PET-MAD-S 1.6 (machine-learned potential) gives rock salt lead(II) telluride (under uniaxial strain of +1% in the [001] direction) a lowest optical phonon at the zone centre (negative if imaginary) of 19.73 cm⁻¹.
LDA gives a sheet of Ge2PBr (+1.2% biaxial strain in its plane) an ionization potential of 5.88 eV.
GGA-PBEsol predicts that hexagonal Ta2NbP3 (#190) (remark: without LO-TO splitting) has a highest zone-center phonon of 418 cm-1.
GGA-PBEsol predicts that cubic Fe7Co (#229) (biaxial ε_∥ = +2%, (001) plane) has a magnetic moment of 2.24 μB/atom.
GGA-PBE predicts that SiMoN2 (R-3m) (remark: doubtful: it includes the strain energy of another functional's geometry) has a formation energy of -0.30 eV/atom.
r²SCAN gives rhombohedral Sc2InAl2N5 (#166) a calculated smallest direct gap of 2.727 eV.
r2SCAN+rVV10 predicts that monoclinic MnSb2S4 (#12) (biaxial ε_∥ = -0.75%, (001) plane) has a longest distance from Mn to its first shell of neighbours of 2.603 Å and a strain normal to the (001) plane of 1.081 %.
GGA-PBE predicts that orthorhombic WMoRhCo (#47) (at 7.5 GPa) has a density of states within about 0.2 eV of the Fermi level of 0.549 states/eV per atom and a mean Fermi velocity of 5.958 10⁵ m/s.
RPBE predicts that MnPd3 (Pm-3m) has a magnetic moment of 1.10 μB/atom.
r²SCAN predicts that orthorhombic TiNb3O8 (#71) (biaxial ε_∥ = -3%, (001) plane) has a density of states within about 0.4 eV of the Fermi level of 0.267 states/eV per atom, an energy relative to the unstrained cell of 42.39 meV/atom and a mean in-plane stress, positive in tension of -20.89 GPa.
r²SCAN gives hexagonal BaAu5 (#191) (under uniaxial strain of +1.5% in the [1-100] direction) a lattice constant a of 5.874 Å, a density of 13.94 g/cm³, a mean distance to the nearest neighbour of 2.910 Å, a shortest distance from Au to its first shell of neighbours of 2.820 Å, a longest distance from Au to its first shell of neighbours of 2.937 Å and a mean transverse strain of -0.693 %. In the lab, unstrained BaAu5 (CaZn5 type, P6/mmm) shows a = 5.69, c = 4.54 Å.
MACE-MPA-0 (machine-learned potential) predicts that monoclinic HfTaNb2C4 (#12) (biaxial ε_∥ = -1%, (001) plane) has a volume of 11.4 Å³/atom.